DFT results

Task: estimate the r2SCAN result for Na2RaSnSe4 (space group I-42m).
Answer: E_form -1.31 eV per atom

Q: What does r2SCAN+rVV10 give for Mo3C (space group Immm)?
A: The E_form is 0.01 eV per atom.